First-principles data

- HfS2 (P-3m1) with 11.1% Ta substitution for Hf (1.7×10²¹ cm⁻³), bulk layered host at its undoped r2SCAN+rVV10 lattice constants, regularly spaced neutral dopants, without spin-orbit effects: HSE06 on r2SCAN+rVV10 geometries (remark: not checked against measurements; its carriers are neither clearly free nor bound) E − E_VBM of the second-lowest minority-spin Ta d level in the conduction band, band average 3.99 eV, lowest energy of the second-lowest minority-spin Ta-d-like band in the conduction band above the valence band maximum 3.91 eV, top of the second-lowest minority-spin d level of Ta in the conduction band relative to EV 4.07 eV, occupation of the second-lowest Ta-d state within the conduction band (minority-spin channel) 0.0 %, fraction on Ta of the second-lowest minority-spin Ta d level in the conduction band 34 %